Simulation summary

| Formula | Case | Method | Remark | Isotropic ¹¹⁹Sn hyperfine coupling a [MHz] | Axial ¹¹⁹Sn hyperfine coupling b (A∥ = a + 2b) [MHz] |
|---|---|---|---|---|---|
| cassiterite (SnO$_{2}$) | complex formed by Sn-site Ga and Sn-site Sb (GaSn–SbSn), charge +1, spin 1/2, about Cs symmetry, nucleus: Sn with 6 O at 2.05 to 2.09 Å, 4.72 Å from the atom with the most spin, mean of 2 alike | DD-PBE0 on HSE06 geometries | the isotropic part lacks core polarization | 18.5 | -1.08 |